{"compound": "tetragonal HfLi2Zn3", "space_group": "P4/mmm", "method": "HSE06 hybrid DFT", "remark": "without LO-TO splitting", "highest-frequency Γ mode without LO–TO splitting [1/cm]": 356}
{"compound": "rhombohedral Au2GaSr", "space_group": "R-3m", "method": "mBEEF", "atomic volume [A^3/atom]": 23.7}
{"compound": "rhombohedral GaGdO3", "space_group": "R-3c", "system": "constrained to the GdAlO3 lattice", "method": "TASK", "magnetic moment [Bohr magnetons per atom]": 1.40}
{"compound": "tetragonal Ga2HfZn", "space_group": "P4/mmm", "method": "DFT-LDA", "average DOS within approximately ±0.2 eV of the Fermi level [states/eV per atom]": 0.298, "average vF [10⁵ m/s]": 7.868, "isotropic shear modulus μ (Hill approximation) [GPa]": 74.92, "Young's modulus (Voigt–Reuss–Hill average) [GPa]": 187.8, "elastic modulus C11 [GPa]": 216.8, "elastic modulus C12 [GPa]": 76.43}
{"compound": "ZrPt5Sb", "space_group": "P4/mmm", "method": "rev-vdW-DF2", "average DOS within approximately ±0.2 eV of the Fermi level [states/eV per atom]": 0.518}
{"compound": "tetragonal Ag2CuIn", "space_group": "I4/mmm", "method": "HSE06 hybrid DFT", "lowest ω_opt(Γ) (< 0 if imaginary) [1/cm]": 80.29}
{"compound": "beta-InCl", "space_group": "Cmcm", "method": "AFQMC", "atomisation energy per atom [eV per atom]": 2.986, "experimental value": "InCl (P213): cohesive energy = 2.95 eV per atom"}
{"compound": "rhombohedral ordered In0.5Al0.5P0.5Sb0.5", "space_group": "R3m", "method": "r2SCAN meta-GGA", "atomic volume [A^3/atom]": 27.4}